r²SCAN gives a neutral Cs vacancy in rock-salt CsCl (Fm-3m) (32-atom cell) a calculated largest spacing between adjacent energy levels near the Fermi level of 5.517 eV and a calculated energy gap between occupied and unoccupied states of 0.000 eV. In the lab, undoped CsCl (Pm-3m) shows a band gap of 8.2 eV.
GGA-PBE predicts that the (0 1 0) surface of NbVO5 (niobium vanadium oxide) (Cm) (5.6 Å thick) has an average nearest-neighbor distance of 1.733 Å, a film thickness (nucleus to nucleus) of 5.505 Å and a shortest nearest-neighbor distance of 1.587 Å.